Simulation summary

At the PBEsol+D3 level, Au₂BiSbS₄ in Cc shows an electron effective mass of 0.58 m_0.
At the PW91 level, Cu₂InGaO₄ in P-3m1 (P = 12 GPa) shows an electron effective mass of 0.50 m_0.
At the DFT-PBE level, ScIn₂AlN₄ in Cm shows an electron effective mass of 0.20 m_0.
At the DFT (LDA) level, germanium monosulfide in Cmcm shows an electron effective mass of 0.27 m_0.
According to DFT (LDA), NaCuO in I4/mmm has an electron effective mass of 0.61 m_0.
According to DFT-PBEsol, chalcopyrite silver gallium telluride (remark: doubtful: the gap is so narrow that the bands may be inverted) has an electron effective mass of 0.03 m_0.
According to DFT-PBEsol, InGaAl2S5O in P1 (-1.5% biaxial strain in the (001) plane) has an electron effective mass of 0.21 m_0.
According to r2SCAN+D3(BJ), Mg₃SeTe₂ in P3m1 has an electron effective mass of 0.24 m_0.